When Nb3Al8 [C2/m] is calculated with DFT (PBEsol), the mean atomic volume is 16 Å3/atom.